Simulation summary

Formula  Symmetry  Case  Method  Remark  Result
reaction of Nb(OH)2F3 with H2O to form Nb(OH)3F2 and HF in the gas phase  -  -  PBE0-D3(BJ)//ωB97X-D3(BJ)  the same calculation in ωB97M-V missed its lab check on activation energies; the saddle lies below the separated products; a lower saddle may exist  enthalpy of the singlet transition state relative to the separated reactants at 298 K 5.6 kJ mol⁻¹
cyclo[CCCH2CH2CHCHCH2CH2]* + O* → cyclo[CCCH2CH2CCHCH2CH2]* + OH* on Ir(100)  -  -  harmonic transition-state theory on r2SCAN+rVV10//rev-vdW-DF2  the same calculation in rev-vdW-DF2 missed its lab check on barriers  log10(kf/s⁻¹) at 200 °C, per site at unit coverages 2.2; log10(kf/s⁻¹) at 300 °C, per site at unit coverages 4.1; log10(kf/s⁻¹) at 400 °C, per site at unit coverages 5.4; log10 of the reverse rate constant in s⁻¹ at 300 °C, per site at unit coverages -1.3
wurtzite GaN  -  Li-for-Ga substitution complexed with a Si-for-Ga substitution (LiGa–SiGa), lowest formation energy configuration for each q  DD-r2SCAN  not checked against measurements  relaxation volume in charge state -1 with the Fermi level at the valence band maximum -4.4 Å³; relaxation volume at charge -1, Fermi level at the bottom of the conduction band -10.4 Å³; biaxial strain coefficient of the formation energy ((001) plane, tensile strain positive) in charge state -1, Fermi energy at the valence-band maximum 115 meV/%; rate of change of the formation energy with uniaxial-stress tensile strain along [100], q = -1, Fermi energy at the valence band edge, lowest value over orientations 38 meV/%; max. dE_f/dε over orientations (uniaxial stress ∥ [100], tensile ε > 0, q = -1, EF = E_VBM) 39 meV/%
Mo(PhEt)2 adsorbed on Mo(321) precovered with 7.8 O per nm²  -  1.67 nm² cell, PhEt: ethylbenzene  optB88-vdW//rev-vdW-DF2  the same calculation in rev-vdW-DF2 missed its lab check on clean surfaces; a pose with a barely broken bond is lower; an adsorbate's ring lies on the surface, and has nearly left its metal; an adsorbed state may be short-lived  adsorption energy E_ads (negative = bound) -2.40 eV
C occupying an interstitial site under the N-terminated (10-11) surface of epsilon-TaN  -  1.2 carbon atoms per nm², in the most stable of the sites lying up to 2.15 Å under the surface  rev-vdW-DF2  a host atom moved far off its site; metastable, as a structure with a displaced host atom lies lower  C vibrational frequency (lowest of three modes, frozen lattice) 429 cm⁻¹; frequency ν of the second stiffest of the three localized C modes with the host held fixed 538 cm⁻¹; frozen-host frequency of the hardest of the three vibrational modes of the carbon atom 820 cm⁻¹
non-crystalline HfO2 carrying 6.7 OH per nm² of surface  -  O atom (in C6H17HfN2O; bonded to H and Hf; donating an H bond to O) of the adsorbed product of the step O-Hf(NEtMe)3* + H2O → O-Hf(NEtMe)2(OH)* + HNEtMe (earlier: Hf(NEtMe)4 binds at O-H and loses NEtMe as HNEtMe), adsorbed at an areal density of 0.84/nm²  r2SCAN+rVV10  one small patch, and a learned potential made the glass; the product may have lower forms  internuclear distance of the oxygen-hydrogen bond 0.96 Å; internuclear distance of the oxygen-hafnium bond 1.95 Å; length of the hydrogen bond donated to oxygen, measured between H and the acceptor 2.09 Å; vertical offset Δz from the highest non-H atom of the pre-adsorption surface -0.3 Å
amorphous Ga2O3 (a-Ga2O3)  -  O atom (bonded to 3 Ga; to 4 Ga without the defect; 2.32 Å from the defect) at an O vacancy (charge 0; the missing O was bonded to 3 Ga; nearest metals Ga at 1.7 Å, Ga at 1.7 Å, Ga at 2.1 Å, Ga at 3.1 Å and Ga at 3.2 Å)  r²SCAN  not checked against measurements; a learned potential made the glass; with the core hole its sign may differ  initial-state O 1s core-level binding energy shift relative to the O average in the defect-free film -0.55 eV; defect-induced initial-state shift in the O 1s binding energy of the same atom -0.19 eV
WC (tungsten carbide)  No. 187  Br_i diffusion, Br on the C site with that atom kicked out in the ground state, along the fastest diffusion direction, in the (001) plane  PBEsol + harmonic transition-state theory on rescaled r2SCAN geometries and vibrations  not checked against measurements; the small cell strains the interstitial, raising its energy; the small cell strains the saddle, raising its energy; one saddle of the network is mostly a move of host atoms, with an assumed prefactor; a lower path may have been missed; most of the impurity would be trapped at vacancies, so a measured diffusivity would be lower  log10 of the diffusion coefficient in m²/s at 100 °C -87.6; log10 of the diffusion coefficient in m²/s at 400 °C -51.6; log10 of the diffusion coefficient in m²/s at 800 °C -35.0; apparent activation energy of the diffusion coefficient at 400 °C 5.96 eV; log10 of the diffusion pre-exponential factor D0 (m²/s) at 400 °C -7.0
the reaction Si3H8* → SiH3SiHSiH3* + H* on Si-terminated CoSi2(111) precovered with 9.0 Cl per nm²  -  1.12 nm² cell  rev-vdW-DF2  the surface itself rearranges; the layer rearranges into a higher form than its reference, and a lower one may exist; may include a further rebuilding of the surface  Si-H bond length in the transition state (breaking bond) 2.02 Å; TS imaginary mode frequency with a frozen slab (absolute value) 997 cm⁻¹; Bader charge on the adsorbate in the transition state (net) -0.20 e; zero-point energy correction to the forward activation energy -0.04 eV
amorphous InGaZnO4 (quenching rate = 270 K/ps) with one O atom replaced by F  -  site-averaged, Fermi level at the conduction band minimum (n-type limit), ½F2 and ½O2 references  HSE  a learned potential made the glass; not checked against measurements; some of its traps are shallow in r2SCAN, and may ionise in a larger cell  energy of formation for charge state -1 0.40 eV
a rearranged form of amorphous SiO2 with free OH, after adsorbing 2.8 HCl per nm²  -  1.45 nm² cell  r2SCAN+rVV10  a rebuilt layer, which a real surface needn't reach; from a provisional projection; one patch of a glass that a learned potential made  mean ICOHP per H–O bond, added H with 1 O neighbours -9.38 eV
single Sb adatom on clean RuO2(110)  -  prior to any reaction with the substrate  r2SCAN+rVV10  this method missed its lab check; the slab's magnetism may be an artefact  E_bind vs. free atom (> 0 if bound) 2.90 eV
c-Si  -  substitutional Bi dopant complexed with a substitutional Sb dopant (BiSi–SbSi), total spin moment of 0 μB in the +2 charge state and 1 μB in the +1 charge state  DD-r2SCAN  the pair isn't bound at some charges; such values missed their lab check  Eem for electron capture at q = +2 (vertical, if radiative) 0.39 eV; vertical absorption energy for exciting an electron from the defect at charge +1 to the conduction band 0.45 eV; vertical photoluminescence energy for hole capture at charge +1 0.70 eV; Franck-Condon photoionization energy for hole release from charge +2 0.76 eV
amorphous In-Zn oxide (In:Zn = 2:1)  -  O atom (bonded to 4 In; 3.86 Å from the defect) at interstitial H (charge -1; as a hydroxyl; nearest metals Zn at 2.4 Å, In at 2.6 Å, In at 2.7 Å, Zn at 2.8 Å and In at 2.9 Å)  r²SCAN  such values missed their lab check; a learned potential made the glass; it may ionize in a larger cell; metals trap two of the electrons, and in HSE06 such forms are almost never as stable as charge +1; includes a lasting rearrangement of the glass  ¹⁷O QCC (C_Q) -2.94 MHz; EFG asymmetry parameter η 0.18
α-quartz GeO2  No. 152  H in an interstitial position (H_i), total spin moment of 0 μB in the +1 charge state and 1 μB in the 0 charge state  DD-r2SCAN  one charge is never the lowest (negative U); from an extrapolated curve; such barriers missed their lab check, and real ones can be far lower  classical barrier for electron capture at charge state +1 (configuration-coordinate diagram) 0.12 eV; ΔEb for e⁻ capture (Marcus), initial charge state +1 0.13 eV; non-radiative hole-capture barrier by Marcus theory, starting from charge state 0 1.70 eV
reaction of Ti(NH2)3I with NH3 to form Ti(NH2)4 and HI in the gas phase  -  -  collision-limit rate theory on r2SCAN-D4//ωB97X-D3(BJ)  the same calculation in ωB97M-V missed its lab check on rates; no saddle was found, and the real rate may be far lower  common logarithm of an upper bound on the second-order rate coefficient in cm³ molecule⁻¹ s⁻¹ at 100 °C in the infinite-pressure limit -22.9; common logarithm of an upper bound on the second-order rate coefficient in cm³ molecule⁻¹ s⁻¹ at 200 °C in the infinite-pressure limit -19.9; common logarithm of an upper bound on the second-order rate coefficient in cm³ molecule⁻¹ s⁻¹ at 300 °C in the infinite-pressure limit -17.9; common logarithm of an upper bound on the second-order rate coefficient in cm³ molecule⁻¹ s⁻¹ at 400 °C in the infinite-pressure limit -16.5
bare bixbyite In2O3(111)  -  surface O atom (bonded to 2 In, and to N of the adsorbate; 0.1 Å below the adsorbate-free surface's top heavy atom) beside reacted NF3 (split into NO (with O from the slab, on O) and 3 × F (on In)), coverage 0.56 per nm²  PBEsol ΔSCF on r2SCAN+rVV10 geometries  its lab check passed, but had no case like this; other products may be lower; less sure, as electrons probably drifted into a level that the hole pulls down  O 1s core-level binding energy (CLBE, from the surface's pre-adsorption vacuum level, aligned to one measured peak) 537.38 eV; O 1s core-level shift with respect to the substrate line 2.27 eV
In:CdSe in the wurtzite (P6₃mc) phase at [In] = 1.1×10²¹ cm⁻³ (6.25% of the Cd sites)  -  periodic doping, neutral charge state, lattice vectors held at pristine r2SCAN+rVV10 values, SOC off  r²SCAN  the same calculation in HSE06 missed its lab check  increase in the optical gap ΔEg,opt (undoped host, rigid bands, equal electron density) 1.556 eV; optical effective mass m*_opt from rigidly filling the undoped host's conduction band with as many electrons 0.470 m_e; unscreened plasma frequency ħω_p (rigid-band model of the undoped host, same electron density) 1.80 eV
amorphous Al2O3 film on amorphous InGaZnO4  -  Ga atom (bonded to 3 O at 1.80 to 1.82 Å and 1 S at 2.25 Å; bonded to the added S; 1.0 Å into the amorphous InGaZnO4 from the interface) at an O vacancy with added S (charge 0; 1.6 Å into the amorphous InGaZnO4 from the interface) in a stack  r2SCAN ΔSCF on HSE06 geometries  atoms' shifts narrowly missed their lab check; one small model of the interface  Ga 2p BE shift vs. the same atom without the defect 0.41 eV
4H-SiC  No. 186  Al-for-Si substitution complexed with a Ge-for-Si substitution (AlSi–GeSi), 4H polytype, charge 0, spin 1/2, on the hexagonal site of Si and the hexagonal site of Si, about C1 symmetry, nucleus: Al with 4 C at 1.96 to 2.01 Å, part of the defect, 2.01 Å from the atom with the most spin  r2SCAN on HSE06 geometries  probably depends on the cell's size; the isotropic part lacks core polarization  isotropic component of the aluminum-27 hyperfine interaction -15.2 MHz; b(²⁷Al) = (A∥ − A_iso)/2 5.01 MHz
Y on W's site in amorphous WSi2  -  mean over sites  RPBE on r2SCAN geometries  not checked against measurements; a learned potential made the glass; sites were chosen for an easy hop of the host's atom  vacancy exchange barrier with a neighboring W vacancy 0.47 eV
CuBe  Pm-3m  in shear on (110) along [001], other stresses relaxed  r²SCAN  past the first instability in r2SCAN  lowest vibrational frequency of a small supercell strained 14% in shear (rigid translations removed, imaginary shown as negative) -1.43 THz; lowest vibrational frequency of a small supercell strained 21% in shear (rigid translations removed, imaginary shown as negative) -4.32 THz
near-interface V_P at the HfO2/InP(001) interface, In-terminated  -  2.0 Å into the InP from interface 2, the lower cation-terminated (001) face of InP against HfO2, at a site bonded to 4 In  HISS  one site in one model; the same calculation in HSE06 missed its lab check  disproportionation energy U_eff for 2 D^q → D^(q+1) + D^(q−1), q = +2 -0.35 eV
surface reaction CH3OH(ads) → CH3(ads) + OH(ads) on C2H5-covered Ru(10-15) (5.9 C2H5 per nm²)  -  1.35 nm² of surface per periodic cell  r2SCAN+rVV10//rev-vdW-DF2  the same calculation in rev-vdW-DF2 missed its lab check on clean surfaces' barriers; the layer has a lower arrangement that the search missed; the search may have missed a lower arrangement of the layer  activation energy from the adsorbed reactant 1.55 eV; TS energy vs. gas-phase reactant 0.83 eV